Simulation summary

When the V_{O}–V_{O} pair in m-zirconium(IV) oxide (charge -1, spin 1/2, on the O site with 4 Zr at a mean 2.21 Å and the O site with 4 Zr at a mean 2.21 Å, about Ci symmetry, nucleus: Zr with 5 O at 2.06 to 2.26 Å, with the most spin, mean of 2 alike) is calculated with r2SCAN on HSE06 geometries (remark: not checked against measurements; the sign means little, as η is near 1), the quadrupolar coupling constant of ⁹¹Zr is -24.4 MHz.